Task: estimate the r²SCAN+rVV10 result for the etch step (*Ge)2(*GeH)SiH + Cl2(g) → (*Ge)2SiHCl + *GeHCl (Cl2 breaking the Si-Ge dimer bond) on Si0.5Ge0.5(100)-2×1 capped with one H per dimer atom (1.22 nm² cell, Si site starting with one 1.49 Å bond to H and 2.38, 2.39 and 2.44 Å bonds to Ge) (remark: not checked against measurements; one random arrangement of the alloy).
Answer: adsorption energy E_ads prior to reaction, with negative values for exothermic adsorption -0.24 eV, ΔE from the separated reactants to the product -3.21 eV and reaction energy from the separated reactants to the product, at the best site found -3.36 eV

Q: What does HSE06-D3(BJ)//r²SCAN+rVV10 with a CCSD(T) cluster correction give for the etch step (*O)2SiF2 + H2(g) → (*O)SiHF2 + *OH (H2 breaking the Si-O back bond; once the site has reacted with 1 HF) on hydroxylated (101) face of α-cristobalite (SiO2) bearing 4.9 Q³ silanols per nm² (simulation box with 1.63 nm² in-plane area) (remark: not checked against measurements)?
A: The adsorption energy ΔE_ads of the unreacted species (more negative = more strongly bound) is -0.10 eV and the reaction energy ΔEr (product relative to isolated reactants) is 0.98 eV.